First-principles data

At the r²SCAN with HSE06 band edges level, a Si interstitial in SrMgSi in Pnma, orthorhombic (remark: further charges may be stable) shows a (2+/0) level relative to the valence band maximum of 0.10 eV and a (2+/0) level's depth below the conduction band minimum of 0.25 eV.
At the HSE level, Cl on O's site in ZrP2O7 in Pnnm (site 8h at 0.2 0.93 0.27) (remark: The perfect crystal gains by a distortion that a defect or a carrier set off in another calculation, so it is probably unstable at 0 K, and these numbers are for the undistorted form) shows a (+/−) level relative to the valence band maximum of 4.11 eV and a (+/−) level's depth below the conduction band minimum of 1.96 eV.
At the r²SCAN with HSE06 band edges level, an interstitial H atom in Ca2ZnO3 in Cmc2_1, orthorhombic shows a (+/−) level relative to the valence band maximum of 3.27 eV and a (+/−) level's depth below the conduction band minimum of 0.80 eV.
At the HSE level, a N-on-S substitution in SrSc2S4 in Pnma, orthorhombic (direct coordinates 0.09 0.25 0.57, Wyckoff symbol 4c) shows a (2+/+) level relative to the valence band maximum of 0.40 eV, a (2+/+) level's depth below the conduction band minimum of 1.93 eV, a (+/−) level relative to the valence band maximum of 0.48 eV and a (+/−) level's depth below the conduction band minimum of 1.85 eV.